Crystal, Symmetry, System, expt., Theory, Remark, Result
CdS, P42/mnm, "(101) surface, 10.7 Å film", CdS (P63mc): electron affinity 4.5 eV (approximate value), DFT (LDA), -, EA 4.68 eV
Au2CuMg3Y3 (10-10), "P-62m, No. 189", film thickness 13.0 Å, -, DFT-PBEsol, -, WF 3.31 eV
IrMn5, "P-62m, No. 189", -, -, HISS, -, "near-Fermi-level density of states (DOS, window half-width ≈ 0.2 eV) 0.663 states/eV per atom"
BaBi2SrZn, "Cmc2_1, No. 36", -, -, DFT (LDA), doubtful: it includes the strain energy of another functional's geometry, formation enthalpy -0.76 eV per atom
BiBrO2Sr (110), "P2_1/m, No. 11", film thickness 10.8 Å, -, DFT (LDA), -, EA 3.12 eV
LiThNSe, R-3m, "Cd substituting for Li, 1 in 8", -, DFT-PBEsol, doubtful, total magnetization of the cell 0.328 μB; largest local spin magnetic moment μ_spin 0.022 μB
Cd2MgSe3 (10-10), "P-3m1, No. 164", film thickness 10.3 Å, -, N12-SX, -, calculated E_gap 1.11 eV
CsSSe2V, "P-1, No. 2", -, -, DFT (LDA), -, "near-Fermi-level density of states (DOS, window half-width ≈ 0.2 eV) 0.342 states/eV per atom; spin polarisation of the electronic states near the Fermi level -27.99 %; largest local spin magnetic moment μ_spin 0.865 μB"
B2 RuV, "Pm-3m, No. 221", "Mn on the vanadium site (Mn_V), doped with 25% manganese", -, DFT-r2SCAN, "doubtful: the cells may be in different spin or electronic states, so their differences needn't come from the stated change", "lattice parameter along the a axis 2.993 Å; doped-site bond distance d_avg, averaged over the 8 nearest neighbours 2.592 Å; change in average atomic volume 0.682 %"
La2PtSe, "R-3m, No. 166", "S on the Se site (S_Se), 1 out of 7", -, DFT-PBEsol, -, energy of substitution -0.24 eV
Ca5In2, "C2/c, No. 15", "neutral In self-interstitial (In_i), supercell of 28 atoms", -, r²SCAN-L, -, "near-Fermi-level density of states (DOS, window half-width ≈ 0.4 eV) 0.523 states/eV per atom"
rock salt zinc(II) oxide (110), -, film thickness 9.1 Å, -, PBEsol+D3, doubtful: it includes the strain energy of another functional's geometry, surface energy γ 2.24 J m-2
CMo3NRu, "C2, No. 5", -, -, DFT-r2SCAN, -, lattice parameter along the a axis 5.904 Å; b lattice parameter 8.275 Å; unit-cell edge length c 4.166 Å; crystallographic density Dx 9.552 g/cm3; average distance from each atom to its closest neighbor 2.095 Å; average distance between Mo and its 3 nearest neighbours 2.103 Å
Cu4Pt5 (110), "I4/mmm, No. 139", film thickness 11.4 Å, -, r²SCAN+D3(BJ)-ATM, -, WF 5.42 eV
Co2NiAl5, I4mm, "(100) surface, 7.9 Å film", -, v2-sregTM, -, WF 4.59 eV
FeMn2S4, "Cm, No. 8", -, -, DFT (LDA), -, "near-Fermi-level density of states (DOS, window half-width ≈ 0.4 eV) 0.874 states/eV per atom; largest local spin magnetic moment μ_spin 3.136 μB"